## low-density a-InGaZnO4 (ρ = 5.53 g/cm³), In atom (neighbours O at 2.11, 2.19, 2.21 and 2.38 Å; H at 2.10 Å; nearest metal Ga at 3.03 Å; 1.94 Å from the defect) with the most spin in its sphere at an O vacancy holding one H (charge 0; as H on metal; the missing O was bonded to 2 In and 1 Ga; nearest metals In at 1.9 Å, Ga at 2.0 Å, In at 2.2 Å, Zn at 3.9 Å and Zn at 3.9 Å)
HSE06 on r2SCAN geometries results
remark: not checked against measurements; a learned potential made the glass; this method's Ga and In couplings were 30 to 70% too small in two measured radicals; the isotropic part lacks core polarization; this form is never the stable one in HSE06
isotropic part of the ¹¹⁵In hyperfine tensor: 2587 MHz
¹¹⁵In hyperfine coupling tensor principal component (smallest in magnitude): 2519 MHz
¹¹⁵In A-tensor principal value (middle by absolute value): 2524 MHz
principal value of A(¹¹⁵In) with the largest magnitude: 2719 MHz